Computed values

Crystal	Case	Theory	Conduction band minimum below the vacuum level [eV]
Hg1 O2 Sr1	slab model of the (11-20) surface, approximately 12 Å thick, with Zn on the outermost Hg sites	optB88-vdW	2.0